DFT results

At the PBEsol level, HfZrMoTiO8 (space group P222, orthorhombic) (-0.8% [010] uniaxial strain) shows a largest spin moment on one atom of 1.106 μB, an energy relative to the unstrained cell of 0.642 meV/atom and a uniaxial stress, positive in tension of -2.461 GPa.

At the r2SCAN level, B11 TiAu (space group P4/nmm, tetragonal) (-3% isotropic strain within the (110) plane) shows a density of states within about 0.2 eV of the Fermi level of 0.490 states/eV per atom, a mean Fermi velocity of 4.245 10⁵ m/s, an energy relative to the unstrained cell of 34.63 meV/atom and a mean in-plane stress, positive in tension of -11.47 GPa.

According to optPBE-vdW, CsSnSb (space group P63mc, hexagonal) has a hole mass (harmonic mean over directions) of 0.233 m_e, a shear modulus (Hill average) of 11.99 GPa, a Young's modulus (Hill average) of 30.09 GPa, an elastic constant C11 of 35.62 GPa and an elastic constant C12 of 14.37 GPa.

At the r2SCAN level, Co4P4Se3S (space group R3) shows a calculated smallest direct gap of 1.472 eV.

According to r2SCAN+D3(BJ), Pt3PdS8 (space group R-3m, rhombohedral) has a volume of 20 Å³ per atom.

According to vdW-DF, Ti4IrCo (space group P4/mmm, tetragonal) (remark: doubtful: it includes the strain energy of another functional's geometry) has an energy of formation of -0.5 eV per atom.

At the r2SCAN level, SbP (space group C2/m, monoclinic) (0.5 GPa) shows a density of states within about 0.2 eV of the Fermi level of 0.208 states/eV per atom and a mean Fermi velocity of 10.55 10⁵ m/s.

At the r2SCAN+rVV10 level, Si2CN4 (space group Aea2, orthorhombic) (-0.5% [010] uniaxial strain) shows a volume of 13 Å³ per atom.

At the LDA level, Pb3STe2 (space group Immm) (remark: doubtful) shows a hole mass (harmonic mean over directions) of 0.112 m_e.

According to LDA, MnZrO3 (space group R3c, rhombohedral) (+1.5% equibiaxial strain in (0001), other strain components zero) has a net moment of 0.0 μB per atom.

At the r2SCAN level, Ag2B2SSe3 (space group C2, monoclinic) (C2 atomic arrangement with 33% mixed pairs) shows an energy relative to the C2 order with 50% unlike pairs of 3.332 meV/atom.

At the AM05 level, MgPd3Cu2 (space group P-3m1) (+4.5% biaxial strain in the (10-10) plane) (remark: doubtful: the k-mesh, or the interpolation on it, may be too coarse) shows a density of states within about 0.2 eV of the Fermi level of 0.243 states/eV per atom.

According to rev-vdW-DF2, CuBi (space group Pmma) (+2% biaxial strain in the (001) plane) (remark: doubtful) has a density of states within about 0.2 eV of the Fermi level of 0.375 states/eV per atom.

At the AM05 level, InTaO4 (space group Cmcm, orthorhombic) (-2.4% isotropic strain within the (001) plane) shows a calculated smallest direct gap of 3.421 eV.

At the vdW-DF3-opt2 level, Hf5Ga4 (space group P63/mcm, hexagonal) shows an energy of formation of -0.5 eV per atom.

According to r2SCAN, Ga4NP2As (space group Cm) (+1.5% uniaxial strain along [001]) has an energy relative to the unstrained cell of 1.917 meV/atom and a uniaxial stress, positive in tension of 2.289 GPa.